Calculated properties

DD-PBE0 on HSE06 geometries run on monoclinic HfO2 [P21/c], Nb–C complex (Nb_Hf–C_O), charge 0, spin 1/2, on the O site with 4 Hf at a mean 2.20 Å, about C1 symmetry, nucleus: Hf with 6 O at 2.03 to 2.28 Å and 1 C at 2.26 Å, 2.26 Å from the atom with the most spin (remark: hardly checked against measurements for such a metal; this charge is never the stable one; the isotropic part lacks core polarization) finished: ¹⁷⁷Hf Fermi contact hyperfine interaction = 29.4 MHz, ¹⁷⁷Hf anisotropic hyperfine parameter b (A∥ = a + 2b) = 4.46 MHz